First-principles data

SiO2 on Si(001) under 1.5% biaxial tension, Si dangling bond (backed by three Si, a centre of the Pb family) (charge 0; spin moment 1 μB; 0.9 Å into the Si from the interface; nearest its centre are Si at 0.0 Å, Si at 2.3 Å and Si at 2.3 Å) in a stack; PBEsol on HSE06 geometries (remark: atoms' shifts narrowly missed their lab check; one small model of the interface); initial-state Si 2p binding energy shift due to the defect, for a single atom 0.0 Å from the defect centre 0.13 eV; change in Si 2p binding energy on introducing the defect (initial-state model, 2-atom average at 2.3 Å from the defect centre) 0.03 eV; initial-state Si 2p binding energy shift due to the defect, for a single atom 2.4 Å from the defect centre 0.01 eV; initial-state O 1s binding energy shift due to the defect, for a single atom 3.1 Å from the defect centre -0.01 eV; initial-state O 1s binding energy shift due to the defect, for a single atom 3.5 Å from the defect centre 0.01 eV; initial-state Si 2p binding energy shift due to the defect, for a single atom 3.7 Å from the defect centre -0.01 eV